Compound & System & Theory & Remark & Quadrupole coupling constant C_Q of ¹¹⁵In [MHz] & η (EFG) \\
\hline
InGaZnO$_4$ in the amorphous state & In atom (bonded to 5 O; 2.72 Å from the defect) at an O vacancy holding one H (charge +1; as H on metal; the missing O was bonded to 2 In and 1 Ga; nearest metals Ga at 1.9 Å, In at 2.1 Å, In at 2.7 Å, In at 3.5 Å and In at 3.6 Å) & DFT (r2SCAN) & such values missed their lab check, which had only other elements; a learned potential made the glass & -277 & 0.77 \\